{"compound": "PbSrPBr", "space_group": "R3m", "method": "PBEsol", "CBM effective mass [m_0]": 0.25}
{"compound": "Cs3K2AgSb2", "space_group": "R-3m", "system": "-2.4% (10-10) biaxial strain", "method": "r²SCAN", "CBM effective mass [m_0]": 0.22}